fluorine interstitial (F_i) in amorphous Ga2O3 (at a site where it rests at charge -1 as a fluoride ion, with F bonded to Ga at 1.96 Å, Ga at 2.24 Å, Fermi level at the conduction band minimum, against ½F2) was studied in HSE06 (relaxed in HSE06) (remark: a learned potential made the glass; not checked against measurements; one site in one model), where its ΔEf (charge -1) equals -4.13 eV.
A Zn atom (bonded to 4 O; 3.58 Å from the defect) (the higher in coupling of 2 such) at interstitial H (charge +1; as a hydroxyl; nearest metals Ga at 2.3 Å, Zn at 2.6 Å, Zn at 2.9 Å, Zn at 3.6 Å and Zn at 3.6 Å) in a-InGaZnO4 at a low density of 5.53 g/cm³ was studied in LAK on r²SCAN geometries (remark: such values missed their lab check; a learned potential made the glass; includes a lasting rearrangement of the glass; the sign means little, as η is near 1), where its electric quadrupole interaction constant C_Q(⁶⁷Zn) equals 28.3 MHz.
gaseous FeF2 was studied in PBE0-D3(BJ), where its molecular dipole equals 0.00 D, its highest occupied molecular orbital eigenvalue, ε_HOMO equals -8.04 eV, its computed E_gap (HOMO-LUMO) equals 4.74 eV, its zero-point energy (ZPE) equals 10.0 kJ mol⁻¹, its S° at T = 298 K equals 268 J/(mol K) and its harmonic vibrational frequency of the most intense IR band equals 767 cm^-1.
Within LAK on r²SCAN geometries, the basal 30° Shockley partial in InN (space group P63mc) (Burgers vector 1/3⟨1-100⟩, line along ⟨11-20⟩, glide plane (0001), core structure: glide set, unreconstructed, dipole array with cores 17 Å apart) (remark: the same calculation in HSE06 missed its lab check; the cell has little or no gap, so it may not be converged; bands overlap or are partly filled) is found to have a highest occupied level relative to the bulk VBM, over both cores (bulk band gap 0.23 eV) of 0.88 eV and a lowest unoccupied state above the bulk valence band maximum, over both dislocation cores, for a bulk band gap of 0.23 eV of 0.94 eV.
Within rev-vdW-DF2 on r²SCAN+rVV10 geometries, one Ni atom on suspended single-layer 1H-WSe2 with a pair of neighbouring V_Se in the upper face (remark: the same calculation in r2SCAN+rVV10 missed its lab check) is found to have an Eb at the lowest-energy site, relative to the free atom (positive = bound) of 4.60 eV, a transition-state energy for penetration relative to the free atom of -1.57 eV, a most favourable site energy, adatom on the perfect sheet taken as zero of -1.82 eV and an energy change from an adatom on the pristine sheet to the transition state for crossing the sheet of 1.21 eV.
Within rev-vdW-DF2, atomic H adsorbed on Mo(321) is found to have a shortest interfacial H–Mo bond, adsorbate H to surface Mo of 1.90 Å.
the reaction Ru(EtCp)(dmpd)* → Ru(CH3C(CH)CHC(CH2)CH3)(EtCp)* + H* on Ru(0001) precovered with 7.5 O per nm² (1.59 nm² cell, dmpd: 2,4-dimethylpentadienyl) was studied in harmonic transition-state theory on RPBE//rev-vdW-DF2 (remark: any barrier to entering the layer is left out; may be too fast, as any rise to the separated fragments isn't counted), where its log10 of the reactive sticking coefficient at 300 °C, neglecting site blocking by the layer equals -21.3.
A Cl atom (bonded to 3 Rh of the surface) of reacted SiMeCl3 (split into CH3Cl2Si (on Rh) and Cl (on Rh)) on clean (111) surface of rhodium (coverage 1.01 per nm²) was studied in r²SCAN on r²SCAN+rVV10 geometries (remark: other products may be lower), where its Cl Bader charge (ground state) equals -0.41 e, its final-state partial charge on Cl from Bader analysis, including the charge of the core hole equals -0.01 e and its number of electrons gained by the adsorbate on core-hole formation from Bader analysis, which overestimates the charge transfer equals 0.65.
an As dangling bond (backed by one Al, one Ga and one In) with O in place of the As near the interface of Al2O3 on As-terminated In0.5Ga0.5As(001) (0.8 Å into the In0.5Ga0.5As from interface 2, the lower As-terminated (001) face of In0.5Ga0.5As against Al2O3) was studied in r²SCAN (remark: one site in one model; the same calculation in HSE06 missed its lab check), where its (0/-2) charge transition level above the VBM of In0.5Ga0.5As equals 0.10 eV.
Within PBEsol, Cu (space group Fm-3m, cubic) (under a constant hydrostatic pressure of 4 GPa, in tension along [100], other stresses relaxed, stress and strain counted from the hydrostatic state) (remark: past the first instability in r2SCAN) is found to have a true stress at 25% tensile strain of 28.6 GPa, a true stress at 27.5% tensile strain of 30.2 GPa, a true stress at 30% tensile strain of 31.5 GPa, a true stress at 32.5% tensile strain of 32.5 GPa, a true stress at 35% tensile strain of 33.1 GPa and a true stress at 37.5% tensile strain of 33.4 GPa.
Within transition-state theory with Eckart tunneling on ωB97M-V//ωB97X-D3(BJ), the gas-phase silylation RhCp(CO)2 + SiH4 → Rh(SiH3)(CO)2 + CpH (remark: not checked against measurements; a lower saddle may exist) is found to have a log10 rate constant (cm3 molecule-1 s-1, 100 °C, high-P limit) of -32.8, a log10 rate constant (cm3 molecule-1 s-1, 200 °C, high-P limit) of -28.7, a log10 rate constant (cm3 molecule-1 s-1, 300 °C, high-P limit) of -26.0 and a log10 rate constant (cm3 molecule-1 s-1, 400 °C, high-P limit) of -24.0.
Ir on Al's site in alpha-Al2O3 (space group R-3c) (net spin 1 μB at charge -3 and 0 μB at charge -4) was studied in HSE06 (remark: one charge is never the lowest (negative U); an unsure charge correction; one vibration describes it poorly; such barriers missed their lab check, and real ones can be far lower), where its classical electron capture barrier at charge -3 from the configuration coordinate diagram equals 0.02 eV and its Marcus barrier for electron capture in charge state -3 equals 0.01 eV.